DFT results

According to PET-OMat-S (machine-learned potential), Se substituting for S (site 3 of 3) in CdS in R3m (1 in 12) has an energy of substitution of 0.09 eV.
According to r2SCAN, a neutral C vacancy (site 2 of 5) in Nb2Si3C5 in P3m1 (40-atom cell, from the pure elements) has an E_form of 1.95 eV.